formula; system; method; remark; lower limit of log10 of the uptake rate on Cu(111) over that on SiOCH (150 °C); lower limit of log10 of the uptake rate on Cu(111) over that on SiOCH (350 °C); upper limit of log10 of the uptake rate on Cu(111) over that on SiOCH (150 °C); upper limit of log10 of the uptake rate on Cu(111) over that on SiOCH (350 °C)
bare Cu(111) vs. methylated a-SiO2 as a SiOCH model (2.8 nm⁻² Si-CH3, 1.4 nm⁻² OH); initial uptake of dicarbonyl(cyclopentadienyl)cobalt with no inhibitor, precursor at 10 Pa; transition-state theory on rev-vdW-DF2//r²SCAN+rVV10 (no better than guessing on published processes); "this method missed its lab check on sticking probabilities; first steps on ideal surfaces, not a film's selectivity; one patch of a glass that a learned potential made; the limits are for a further step that takes 1 s or no time; the slab may have a lower form; this approach missed its lab check on selectivity; uptake on Cu(111) may be too high"; 13.1; 6.9; 18.3; 13.4